ωB97M-V//r2SCAN+rVV10 run on methylated amorphous SiO2 with 2.8 × 10¹⁴ Si-CH3/cm² and 1.4 × 10¹⁴ OH/cm² (SiOCH model), TaCl5 adsorbed, cell footprint 1.45 nm² (remark: not checked against measurements; one patch of a glass that a learned potential made; the slab may have a lower form) finished: molecular adsorption energy (negative if bound) = -1.06 eV
r2SCAN+rVV10 run on amorphous Si3N4 with 4.3 NH2 and 4.3 NH per nm², (cyclopentadienyl)tris(dimethylamido)hafnium adsorbed on a full inhibitor layer of methanesulfonic acid (bound by MeSO3H + NH2* → CH3SO3* + NH3; 3.4 per nm²), less one molecule per cell,, 1.16 nm² cell (remark: not checked against measurements; one patch of a glass that a learned potential made; the slab has a lower form) finished: molecular adsorption energy (negative if bound) = -0.96 eV
r2SCAN+rVV10 run on bare Ru(0001), HfCl4 adsorbed on a full inhibitor layer of butylphosphonic acid (bound by BuPO3H2 → PC4H10O3* + ½ H2; 5.7 per nm²), 1.57 nm² cell (remark: not checked against measurements; the reference layer relaxed to a lower form) finished: molecular adsorption energy (negative if bound) = -0.43 eV
r2SCAN+rVV10 run on clean tungsten (110) surface, tetraisopropoxohafnium adsorbed on a full inhibitor layer of (dimethylamino)trimethylsilane (bound by SiMe3(NMe2) → SiC5H14N* + ½ H2; 2.0 per nm²), less one molecule per cell,, cell footprint 1.48 nm² (remark: not checked against measurements) finished: molecular adsorption energy (negative if bound) = -1.22 eV